DFT results

r²SCAN gives ScFe2SiC (space group Cmcm) an electronic density of states near the Fermi level (within about 0.4 eV) of 0.772 states/eV per atom, a GH of 92.88 GPa, a polycrystalline Young's modulus (Hill) of 241.6 GPa, a ν_VRH of 0.301, a longitudinal sound velocity vl (polycrystalline) of 7.724 km/s and a vt (polycrystal) of 4.124 km/s.

PBEsol predicts that B on the N site (B_N) (next to 5 Sc and 1 Ti) in Sc₂TiN₃ (space group I4/mmm, #139) (1/15 substitution) has an electronic density of states near the Fermi level (within about 0.4 eV) of 0.190 states/eV per atom.

HSE06 predicts that Sb on the Ge site (Sb_Ge) (site 2 of 2) in Pd₂Ge (space group P31m, #157) (1/9 substitution) has an electronic density of states near the Fermi level (within about 0.4 eV) of 0.156 states/eV per atom.

PBEsol predicts that Ni on the Si site (Ni_Si) in ScZr₄TiSi₄ (space group P4/m, #83) (1/16 substitution) has an electronic density of states near the Fermi level (within about 0.4 eV) of 0.860 states/eV per atom.

LDA gives a neutral Te vacancy in Ni2InTe (space group Pbcm) (32-atom cell) an electronic density of states near the Fermi level (within about 0.4 eV) of 0.611 states/eV per atom.

r²SCAN predicts that neutral N at an interstitial site (Nᵢ) in Ti₅Si (space group R32, #155) (periodic cell with 24 atoms) has an electronic density of states near the Fermi level (within about 0.4 eV) of 0.899 states/eV per atom.

LDA gives IrRhNiAl₃ (space group P3m1, #156) an electronic density of states near the Fermi level (within about 0.4 eV) of 0.499 states/eV per atom.

rev-vdW-DF2 predicts that a neutral Ca-on-Pd antisite defect (Ca_Pd) in Ca₃Pd₂As₄ (space group C2/m, #12) (periodic cell with 36 atoms) has an electronic density of states near the Fermi level (within about 0.4 eV) of 0.281 states/eV per atom.

r2SCAN+rVV10 gives Mn on the Ti site (Mn_Ti) in Ba₂Ti₂O₅ (space group P4/mmm, #123) (1/8 substitution) an electronic density of states near the Fermi level (within about 0.4 eV) of 0.241 states/eV per atom, a spin polarisation in the vicinity of the Fermi level of -30.11 %, a total spin moment ms of the cell of 1.07 Bohr magnetons and a maximum local spin moment of 4.114 Bohr magnetons.

HSE03 gives Sc₁₄Hf₁₄Ir₁₉Pd₂ (space group P1, #1) (two solute atoms near each other) an electronic density of states near the Fermi level (within about 0.4 eV) of 0.283 states/eV per atom.

r2SCAN+rVV10 predicts that Pd substituting for Cu in orthorhombic Cu2GeSe3 (space group Imm2) (1 in 10) has an electronic density of states near the Fermi level (within about 0.4 eV) of 0.259 states/eV per atom.

GAM predicts that Cd on the Ga site (Cd_Ga) in Sc₂Ni₄GaGe₃ (space group P-4m2, #115) (1/4 substitution) has an electronic density of states near the Fermi level (within about 0.4 eV) of 0.656 states/eV per atom.